Simulation summary

PBEsol gives KLiZnTe<sub>2</sub> (space group P3m1) a harmonic mean of the directional hole effective masses of 0.378 m0, a Voigt–Reuss–Hill shear modulus of 14.83 GPa, an isotropic Young's modulus in the Voigt–Reuss–Hill (VRH) scheme of 37.37 GPa, a C<sub>11</sub> of 50.74 GPa and a C<sub>12</sub> of 18.54 GPa. r2SCAN gives Zn<sub>2</sub>SnGeO<sub>6</sub> (space group R3) a harmonic mean of the directional hole effective masses of 2.219 m0. r2SCAN gives RbLiZn3O4 (space group Cm) a harmonic mean of the directional hole effective masses of 1.018 m0. PBEsol predicts that GaSc3AlN5 (space group P1) (remark: doubtful) has a harmonic mean of the directional hole effective masses of 3.321 m0. r2SCAN gives Li3Nb3Fe2OsSn3 (space group Imm2) (remark: doubtful) a harmonic mean of the directional hole effective masses of 0.755 m0. r2SCAN gives Mg<sub>2</sub>Cd<sub>2</sub>HgS<sub>5</sub> (space group Imm2) a harmonic mean of the directional hole effective masses of 0.504 m0. SCAN gives tetragonal CaTaNO₂ (space group P4mm, no. 99) (remark: doubtful) a harmonic mean of the directional hole effective masses of 0.781 m0. LDA gives Rb<sub>4</sub>HClBr<sub>2</sub> (space group P2/m) (remark: doubtful) a harmonic mean of the directional hole effective masses of 4.000 m0. r²SCAN+rVV10 predicts that BaPbWO6 (space group P312) (remark: doubtful) has a harmonic mean of the directional hole effective masses of 4.635 m0. r²SCAN+rVV10 gives Hg<sub>2</sub>SbPO<sub>4</sub>I<sub>2</sub> (space group Pm) (remark: doubtful) a harmonic mean of the directional hole effective masses of 1.137 m0. HSE06+D3(BJ) gives BiSbSeTe<sub>2</sub> (space group P2/m) (remark: doubtful: the gap is so narrow that the bands may be inverted) a harmonic mean of the directional hole effective masses of 0.053 m0. r²SCAN-L gives ZrSn3S3Se5 (space group P3m1) a harmonic mean of the directional hole effective masses of 0.675 m0. MGGAC gives Ga<sub>2</sub>Al<sub>2</sub>BAs<sub>5</sub> (space group R3m) a harmonic mean of the directional hole effective masses of 0.238 m0. PBEsol predicts that Ca<sub>4</sub>PI<sub>5</sub> (space group C2/m) has a harmonic mean of the directional hole effective masses of 0.755 m0, a Voigt–Reuss–Hill shear modulus of 13.38 GPa, an isotropic Young's modulus in the Voigt–Reuss–Hill (VRH) scheme of 32.99 GPa, a Poisson's ratio (Voigt–Reuss–Hill average) of 0.233 and a longitudinal acoustic velocity (polycrystalline average) of 3.105 km/s. r2SCAN gives Rb2AuCl (space group P4/mmm) a harmonic mean of the directional hole effective masses of 0.427 m0. BLYP+D3(BJ)+SOC gives LiCdIrH<sub>6</sub> (space group F-43m) a harmonic mean of the directional hole effective masses of 1.140 m0, a Voigt–Reuss–Hill shear modulus of 24.58 GPa, an isotropic Young's modulus in the Voigt–Reuss–Hill (VRH) scheme of 65.85 GPa, a C<sub>11</sub> of 101.3 GPa and a C<sub>12</sub> of 51.77 GPa. N12 gives MnCd<sub>3</sub>Se<sub>4</sub> (space group P-42m) (remark: doubtful) a harmonic mean of the directional hole effective masses of 0.386 m0. LDA gives InB<sub>3</sub>N<sub>4</sub> (space group P-43m) (remark: doubtful) a harmonic mean of the directional hole effective masses of 1.069 m0. mBEEF predicts that ScInS<sub>2</sub> (space group P6<sub>3</sub>/mmc) has a harmonic mean of the directional hole effective masses of 0.324 m0. optB88-vdW predicts that Ga<sub>3</sub>Al<sub>2</sub>AsSb<sub>4</sub> (space group Imm2) (remark: doubtful: the gap is so narrow that the bands may be inverted) has a harmonic mean of the directional hole effective masses of 0.066 m0. r2SCAN predicts that Rb<sub>2</sub>CdF<sub>2</sub>Cl<sub>2</sub> (space group I4/mmm) has a harmonic mean of the directional hole effective masses of 4.051 m0. TASK predicts that Li6OTe2 (space group P-3m1) has a harmonic mean of the directional hole effective masses of 0.507 m0. LDA gives PbZn<sub>3</sub>Hg<sub>2</sub>S<sub>5</sub>Se (space group Cm) (remark: doubtful) a harmonic mean of the directional hole effective masses of 0.575 m0. LDA gives W2CrS4Se2 (space group P3m1) a harmonic mean of the directional hole effective masses of 0.965 m0. rev-vdW-DF2 predicts that BaIn2O4 (space group I41/amd) (remark: doubtful) has a harmonic mean of the directional hole effective masses of 4.194 m0. mBEEF predicts that ordered Sn<sub>0.2</sub>Si<sub>0.8</sub>C (space group I-4m2) (remark: doubtful) has a harmonic mean of the directional hole effective masses of 0.528 m0. MGGAC gives SrVNO<sub>2</sub> (space group P4mm) (remark: doubtful) a harmonic mean of the directional hole effective masses of 1.429 m0. HISS predicts that Cd<sub>4</sub>SnSiO<sub>8</sub> (space group P2/m) has a harmonic mean of the directional hole effective masses of 3.783 m0, a Voigt–Reuss–Hill shear modulus of 59.54 GPa, an isotropic Young's modulus in the Voigt–Reuss–Hill (VRH) scheme of 160.5 GPa, a max. Γ phonon freq. (computed cell) of 841.9 cm-1, a Poisson's ratio (Voigt–Reuss–Hill average) of 0.348 and a longitudinal acoustic velocity (polycrystalline average) of 5.865 km/s. r²SCAN+D4 predicts that barium gallate (space group Ama2) has a harmonic mean of the directional hole effective masses of 1.559 m0 and a max. Γ phonon freq. (computed cell) of 808.6 cm-1. HSE06+D3(BJ) gives Tl<sub>3</sub>GaO<sub>4</sub>Cl<sub>4</sub> (space group Fmm2) a harmonic mean of the directional hole effective masses of 1.746 m0, a Voigt–Reuss–Hill shear modulus of 19.92 GPa, an isotropic Young's modulus in the Voigt–Reuss–Hill (VRH) scheme of 50.56 GPa, a max. Γ phonon freq. (computed cell) of 659.0 cm-1, a ΔH<sub>mix</sub> relative to TlOCl (Pmmn) and GaOCl (Pmmn) of 21.72 meV atom⁻¹ and a Poisson's ratio (Voigt–Reuss–Hill average) of 0.269. r2SCAN predicts that Zn<sub>5</sub>In<sub>2</sub>S<sub>8</sub> (space group I-4m2) has a harmonic mean of the directional hole effective masses of 0.581 m0. rMGGAC gives InAlBP<sub>3</sub> (space group Cm) a harmonic mean of the directional hole effective masses of 0.343 m0.